With r2SCAN+rVV10 shifted to the HSE06 gap, we obtain for Rb2La2PaSe6 [C2/m] a calculated absorption onset energy minus bandgap of 0.02 eV, a lowest photon energy with direct absorption coefficient α_dir ≥ 10 μm⁻¹ of 4.35 eV, a direct absorption coefficient at 589 nm of 0.00 per μm and an ideal solar cell efficiency for a 0.5 μm thick absorber with direct absorption only of 12.8 %.
With r2SCAN+rVV10 shifted to the HSE06 gap, we obtain for C13H10N4S [C2/c, monoclinic] a calculated absorption onset energy minus bandgap of 0.02 eV, a lowest photon energy with direct absorption coefficient α_dir ≥ 10 μm⁻¹ of 2.68 eV, a direct absorption coefficient at 589 nm of 0.00 per μm and an ideal solar cell efficiency for a 0.5 μm thick absorber with direct absorption only of 12.1 %.
Calculations on KPbMnCl6 [C2/c, monoclinic] with r2SCAN+U+rVV10 shifted to the HSE06 gap yield a calculated absorption onset energy minus bandgap of 0.14 eV, a lowest photon energy with direct absorption coefficient α_dir ≥ 10 μm⁻¹ of 3.47 eV, a direct absorption coefficient at 589 nm of 2.8 per μm and an ideal solar cell efficiency for a 0.5 μm thick absorber with direct absorption only of 18.1 %.
With r2SCAN shifted to the HSE06 gap, we obtain for PdU2S4 [Fdd2] a calculated absorption onset energy minus bandgap of 0.08 eV, a lowest photon energy with direct absorption coefficient α_dir ≥ 10 μm⁻¹ of 1.20 eV, a direct absorption coefficient at 589 nm of 22 per μm and an ideal solar cell efficiency for a 0.5 μm thick absorber with direct absorption only of 30.0 %.
With r2SCAN+rVV10 shifted to the HSE06 gap, we obtain for K2LaNpTe4 [P2/m, monoclinic] a calculated absorption onset energy minus bandgap of 0.28 eV, a lowest photon energy with direct absorption coefficient α_dir ≥ 10 μm⁻¹ of 2.35 eV, a direct absorption coefficient at 589 nm of 2.8 per μm and an ideal solar cell efficiency for a 0.5 μm thick absorber with direct absorption only of 23.4 %.
With r2SCAN+rVV10 shifted to the HSE06 gap, we obtain for CaPb2SnSe4 [P2/m, monoclinic] a calculated absorption onset energy minus bandgap of 0.32 eV, a lowest photon energy with direct absorption coefficient α_dir ≥ 10 μm⁻¹ of 1.59 eV, a direct absorption coefficient at 589 nm of 30 per μm and an ideal solar cell efficiency for a 0.5 μm thick absorber with direct absorption only of 9.2 %.
With r2SCAN+rVV10 shifted to the HSE06 gap, we obtain for Ba2TeSe2 [I4/mmm, tetragonal] a calculated absorption onset energy minus bandgap of 0.57 eV, a lowest photon energy with direct absorption coefficient α_dir ≥ 10 μm⁻¹ of 2.72 eV, a direct absorption coefficient at 589 nm of 0.00 per μm and an ideal solar cell efficiency for a 0.5 μm thick absorber with direct absorption only of 8.9 %.
With r2SCAN+rVV10 shifted to the HSE06 gap, we obtain for Tl2RuCl4F2 [C2/m, monoclinic] a calculated absorption onset energy minus bandgap of 0.04 eV, a lowest photon energy with direct absorption coefficient α_dir ≥ 10 μm⁻¹ of 3.05 eV, a direct absorption coefficient at 589 nm of 3.6 per μm and an ideal solar cell efficiency for a 0.5 μm thick absorber with direct absorption only of 15.6 %.
With r2SCAN shifted to the HSE06 gap, we obtain for BiAuO2 [C2/m, monoclinic] a calculated absorption onset energy minus bandgap of 0.75 eV, a lowest photon energy with direct absorption coefficient α_dir ≥ 10 μm⁻¹ of 3.50 eV, a direct absorption coefficient at 589 nm of 0.00 per μm and an ideal solar cell efficiency for a 0.5 μm thick absorber with direct absorption only of 5.8 %.
With r2SCAN+U shifted to the HSE06 gap, we obtain for CrGeVO6 [P42nm, tetragonal] a calculated absorption onset energy minus bandgap of 0.03 eV, a lowest photon energy with direct absorption coefficient α_dir ≥ 10 μm⁻¹ of 2.31 eV, a direct absorption coefficient at 589 nm of 3.3 per μm and an ideal solar cell efficiency for a 0.5 μm thick absorber with direct absorption only of 21.0 %.
Calculations on LaCuSe2 [P2/m, monoclinic] with r2SCAN+rVV10 shifted to the HSE06 gap yield a calculated absorption onset energy minus bandgap of 0.24 eV, a lowest photon energy with direct absorption coefficient α_dir ≥ 10 μm⁻¹ of 2.49 eV, a direct absorption coefficient at 589 nm of 1.4 per μm and an ideal solar cell efficiency for a 0.5 μm thick absorber with direct absorption only of 18.1 %.
With r2SCAN+rVV10 shifted to the HSE06 gap, we obtain for CuInZrTe3 [P21/m, monoclinic] a calculated absorption onset energy minus bandgap of 0.26 eV, a lowest photon energy with direct absorption coefficient α_dir ≥ 10 μm⁻¹ of 0.83 eV, a direct absorption coefficient at 589 nm of 45 per μm and an ideal solar cell efficiency for a 0.5 μm thick absorber with direct absorption only of 1.9 %.
With r2SCAN+U shifted to the HSE06 gap, we obtain for Mn3FeO8 [P63mc, hexagonal] a calculated absorption onset energy minus bandgap of 0.03 eV, a lowest photon energy with direct absorption coefficient α_dir ≥ 10 μm⁻¹ of 1.79 eV, a direct absorption coefficient at 589 nm of 8.3 per μm and an ideal solar cell efficiency for a 0.5 μm thick absorber with direct absorption only of 29.2 %.
Calculations on RbCr5S8 [C2/m, monoclinic] with r2SCAN shifted to the HSE06 gap yield a calculated absorption onset energy minus bandgap of 0.16 eV, a lowest photon energy with direct absorption coefficient α_dir ≥ 10 μm⁻¹ of 2.48 eV, a direct absorption coefficient at 589 nm of 0.63 per μm and an ideal solar cell efficiency for a 0.5 μm thick absorber with direct absorption only of 18.4 %.
Calculations on MgZn2N2 [P-3m1, trigonal] with r2SCAN shifted to the HSE06 gap yield a calculated absorption onset energy minus bandgap of 0.02 eV, a lowest photon energy with direct absorption coefficient α_dir ≥ 10 μm⁻¹ of 2.68 eV, a direct absorption coefficient at 589 nm of 6.9 per μm and an ideal solar cell efficiency for a 0.5 μm thick absorber with direct absorption only of 31.1 %.
With r2SCAN shifted to the HSE06 gap, we obtain for La3AlVS7 [P63, hexagonal] a calculated absorption onset energy minus bandgap of 0.30 eV, a lowest photon energy with direct absorption coefficient α_dir ≥ 10 μm⁻¹ of 3.31 eV, a direct absorption coefficient at 589 nm of 0.00 per μm and an ideal solar cell efficiency for a 0.5 μm thick absorber with direct absorption only of 7.0 %.
With r2SCAN shifted to the HSE06 gap, we obtain for Fr5OsO6 [C2/m, monoclinic] a calculated absorption onset energy minus bandgap of 0.09 eV, a lowest photon energy with direct absorption coefficient α_dir ≥ 10 μm⁻¹ of 1.35 eV, a direct absorption coefficient at 589 nm of 0.00 per μm and an ideal solar cell efficiency for a 0.5 μm thick absorber with direct absorption only of 17.7 %.
With r2SCAN+U shifted to the HSE06 gap, we obtain for LiNbO3-type manganese metastannate a calculated absorption onset energy minus bandgap of 0.19 eV, a lowest photon energy with direct absorption coefficient α_dir ≥ 10 μm⁻¹ of 4.60 eV, a direct absorption coefficient at 589 nm of 0.00 per μm and an ideal solar cell efficiency for a 0.5 μm thick absorber with direct absorption only of 14.2 %.
With r2SCAN shifted to the HSE06 gap, we obtain for Li2Cu2NpS4 [C2/m, monoclinic] a calculated absorption onset energy minus bandgap of 0.13 eV, a lowest photon energy with direct absorption coefficient α_dir ≥ 10 μm⁻¹ of 2.45 eV, a direct absorption coefficient at 589 nm of 2.0 per μm and an ideal solar cell efficiency for a 0.5 μm thick absorber with direct absorption only of 23.0 %.
With r2SCAN+rVV10 shifted to the HSE06 gap, we obtain for rhombohedral bismuth telluride [R-3m, rhombohedral] a calculated absorption onset energy minus bandgap of 0.24 eV, a lowest photon energy with direct absorption coefficient α_dir ≥ 10 μm⁻¹ of 1.40 eV, a direct absorption coefficient at 589 nm of 80 per μm and an ideal solar cell efficiency for a 0.5 μm thick absorber with direct absorption only of 23.9 %.
Calculations on KNaZnTe2 [C2/c, monoclinic] with r2SCAN+rVV10 shifted to the HSE06 gap yield a calculated absorption onset energy minus bandgap of 0.15 eV, a lowest photon energy with direct absorption coefficient α_dir ≥ 10 μm⁻¹ of 3.31 eV, a direct absorption coefficient at 589 nm of 0.00 per μm and an ideal solar cell efficiency for a 0.5 μm thick absorber with direct absorption only of 7.1 %.
Calculations on Ba3MgSn2 [Ibam, orthorhombic] with r2SCAN shifted to the HSE06 gap yield a calculated absorption onset energy minus bandgap of 0.24 eV, a lowest photon energy with direct absorption coefficient α_dir ≥ 10 μm⁻¹ of 1.18 eV, a direct absorption coefficient at 589 nm of 63 per μm and an ideal solar cell efficiency for a 0.5 μm thick absorber with direct absorption only of 15.6 %.
With r2SCAN+rVV10 shifted to the HSE06 gap, we obtain for K8P2S [Immm, orthorhombic] a calculated absorption onset energy minus bandgap of 0.21 eV, a lowest photon energy with direct absorption coefficient α_dir ≥ 10 μm⁻¹ of 2.38 eV, a direct absorption coefficient at 589 nm of 6.8 per μm and an ideal solar cell efficiency for a 0.5 μm thick absorber with direct absorption only of 27.3 %.
Calculations on Tl2AgZnF6 [I4/mmm] with r2SCAN shifted to the HSE06 gap yield a calculated absorption onset energy minus bandgap of 0.19 eV, a lowest photon energy with direct absorption coefficient α_dir ≥ 10 μm⁻¹ of 2.38 eV, a direct absorption coefficient at 589 nm of 0.00 per μm and an ideal solar cell efficiency for a 0.5 μm thick absorber with direct absorption only of 14.6 %.
With r2SCAN shifted to the HSE06 gap, we obtain for CsPaIrO6 [Imma] a calculated absorption onset energy minus bandgap of 0.31 eV, a lowest photon energy with direct absorption coefficient α_dir ≥ 10 μm⁻¹ of 1.86 eV and an ideal solar cell efficiency for a 0.5 μm thick absorber with direct absorption only of 23.5 %.
Calculations on EuLuCuTe3 [Cmcm, orthorhombic] with r2SCAN+rVV10 shifted to the HSE06 gap yield a calculated absorption onset energy minus bandgap of 0.28 eV, a lowest photon energy with direct absorption coefficient α_dir ≥ 10 μm⁻¹ of 2.71 eV, a direct absorption coefficient at 589 nm of 3.9 per μm and an ideal solar cell efficiency for a 0.5 μm thick absorber with direct absorption only of 23.2 %.
With r2SCAN+rVV10 shifted to the HSE06 gap, we obtain for BaGeS3 [P21/c] a calculated absorption onset energy minus bandgap of 0.31 eV, a lowest photon energy with direct absorption coefficient α_dir ≥ 10 μm⁻¹ of 3.80 eV, a direct absorption coefficient at 589 nm of 0.00 per μm and an ideal solar cell efficiency for a 0.5 μm thick absorber with direct absorption only of 5.8 %.
With r2SCAN shifted to the HSE06 gap, we obtain for SrPdO2 [Cmcm] a calculated absorption onset energy minus bandgap of 0.43 eV, a lowest photon energy with direct absorption coefficient α_dir ≥ 10 μm⁻¹ of 3.92 eV, a direct absorption coefficient at 589 nm of 0.00 per μm and an ideal solar cell efficiency for a 0.5 μm thick absorber with direct absorption only of 5.2 %.
With r2SCAN+rVV10 shifted to the HSE06 gap, we obtain for K2CaThTe4 [P2/m] a calculated absorption onset energy minus bandgap of 0.73 eV, a lowest photon energy with direct absorption coefficient α_dir ≥ 10 μm⁻¹ of 2.88 eV, a direct absorption coefficient at 589 nm of 0.062 per μm and an ideal solar cell efficiency for a 0.5 μm thick absorber with direct absorption only of 9.2 %.
With r2SCAN shifted to the HSE06 gap, we obtain for Li4Y3SbS8 [R-3m, rhombohedral] a calculated absorption onset energy minus bandgap of 0.98 eV, a lowest photon energy with direct absorption coefficient α_dir ≥ 10 μm⁻¹ of 3.34 eV, a direct absorption coefficient at 589 nm of 0.00 per μm and an ideal solar cell efficiency for a 0.5 μm thick absorber with direct absorption only of 2.1 %.
With r2SCAN+U shifted to the HSE06 gap, we obtain for Li5Ni5Sn2O12 [C2, monoclinic] a calculated absorption onset energy minus bandgap of 0.08 eV, a lowest photon energy with direct absorption coefficient α_dir ≥ 10 μm⁻¹ of 2.51 eV, a direct absorption coefficient at 589 nm of 2.4 per μm and an ideal solar cell efficiency for a 0.5 μm thick absorber with direct absorption only of 21.0 %.
Calculations on Tl3Ni2PaO6 [C2/m, monoclinic] with r2SCAN+U shifted to the HSE06 gap yield a calculated absorption onset energy minus bandgap of 0.48 eV, a lowest photon energy with direct absorption coefficient α_dir ≥ 10 μm⁻¹ of 2.16 eV, a direct absorption coefficient at 589 nm of 7.6 per μm and an ideal solar cell efficiency for a 0.5 μm thick absorber with direct absorption only of 19.8 %.